compound	symmetry	case	functional	remark	result
Fr3RbAg4	Pmmm, orthorhombic	-	r²SCAN+SOC	-	electronic density of states near the Fermi level (within about 0.4 eV) 0.074 states/eV per atom
Hf2Zr3S7Se3	Cm	sheet, 1 layer	r²SCAN+D3(BJ)	doubtful	electron effective mass 0.50 m₀